DD-RSH-CAM gives zinc incorporated on the germanium sublattice in rhombohedral GeTe a distance from the Zn atom to its nearest neighbour, Te (charge 0) of 2.69 Å and a displacement of the Zn atom from the lattice site (charge 0) of 0.45 Å.